Simulation summary

Q: What does HSE06 ΔSCF on r²SCAN+rVV10 geometries give for a C atom (in CH3O3S; bonded to 3 H and S) of the adsorbed product of the step OH* + MeSO3H → O3SMe* + H2O on a-SiO2 with OH coverage of 4.1 nm⁻² (coverage 0.69 × 10¹⁴ cm⁻²) (remark: its lab check passed, but had no case like this; one small patch, and a learned potential made the glass; the surface is metastable, as it has a lower form; the product may have lower forms)?
A: The C 1s core-level binding energy (CLBE, from the surface's pre-adsorption vacuum level, aligned to one measured peak) is 292.17 eV.